crystal  symmetry  method  result
Al2 B2 O7 Sr1  R32  HSE06 hybrid DFT  calculated energy band gap 6.39 eV
F8 Sn1 Ti1  Amm2  r2SCAN+rVV10  cell volume per atom 12.5 Å^3/atom